Simulation summary

crystal; system; functional; remark; result
amorphous Ga-Zn oxide (Ga:Zn = 2:1); "O atom (bonded to 3 Ga; 2.93 Å from the defect) at an O vacancy (charge +2; the missing O was bonded to 3 Ga; nearest metals Ga at 1.9 Å, Ga at 1.9 Å, Ga at 2.1 Å, Ga at 3.2 Å and Zn at 3.5 Å)"; HSE06 on r2SCAN geometries; "such values missed their lab check; a learned potential made the glass; includes a lasting rearrangement of the glass"; quadrupole coupling C_Q of ¹⁷O 6.18 MHz
amorphous In-Ga-Zn oxide (In:Ga:Zn = 5:1:6); "O atom (bonded to 1 In and 3 Zn; 3.66 Å from the defect) at interstitial H (charge -1; as a hydroxyl; nearest metals Zn at 2.6 Å, In at 2.7 Å, Ga at 2.8 Å, Zn at 2.8 Å and In at 2.8 Å)"; r²SCAN; "such values missed their lab check; a learned potential made the glass; it may ionize in a larger cell; metals trap two of the electrons, and in HSE06 such forms are almost never as stable as charge +1"; "quadrupole coupling C_Q of ¹⁷O 3.57 MHz; field-gradient asymmetry η 0.25"